{"compound": "B2MgNi2O6", "space_group": "Pnnm", "method": "r2SCAN+U", "volume per atom [Å³ per atom]": 9}
{"compound": "DyPdSb", "space_group": "F-43m", "method": "r2SCANh", "volume per atom [Å³ per atom]": 23}
{"compound": "AlB2", "space_group": "P6/mmm", "method": "r2SCAN+rVV10", "calculated band gap [eV]": 0.0}
{"compound": "Cd6Sb2Te4Zn", "space_group": "C2", "method": "r2SCAN+rVV10", "formation energy [eV/atom]": -0.3}
{"compound": "N4Sc2Sr3", "space_group": "Pnna", "method": "HSE06", "calculated band gap [eV]": 2.7}
{"compound": "Ca3SbBO3", "space_group": "P63/mmc", "method": "r2SCAN", "net magnetic moment μ [μB/atom]": 0.0}
{"compound": "δ-InNi", "method": "r2SCAN", "square root of the Fermi-surface average of v_F² [10⁵ m/s]": 8.18, "ω_p (E ∥ a) [eV]": 7.02, "ħω_p,b [eV]": 7.02, "plasma frequency along the c axis [eV]": 7.02}
{"compound": "CdGe3Li6S4Se4Te2", "space_group": "C2", "method": "r2SCAN", "ρ [g/cm^3]": 3.73, "ΔE vs. competing phases [meV per atom]": 15, "energy of cohesion [eV/atom]": 3.32}
{"compound": "Er2V2O7", "space_group": "Fd-3m", "method": "HSE06", "remark": "4f moments left out", "max. atomic moment [μB]": 0.82, "saturation magnetisation μ_0M_s [T]": 0.19, "E(lowest non-FM order) − E(FM) [meV per magnetic atom]": 5}
{"compound": "AuCu4Er", "space_group": "F-43m", "system": "(111) surface plane", "method": "r2SCAN", "surface formation energy [J m-2]": 1.6}
{"compound": "CsNaCa2Re2O10", "space_group": "P21/m", "method": "r2SCAN", "formation energy [eV/atom]": -2.3}
{"compound": "Ga2LiSbSe2", "space_group": "P63mc", "system": "temperature: 300, carriers: electrons, doping: 19", "method": "AMSET in r2SCAN with spin-orbit coupling", "μ_n at 300 K from AMSET [cm2/V·s]": 237, "AMSET-predicted Seebeck coefficient α at 300 K for 10¹⁹ cm⁻³ electron doping [μV K⁻¹]": -184, "(S²σ)_max (n-type, T = 300 K, AMSET) [μW/(cm K²)]": 11.0}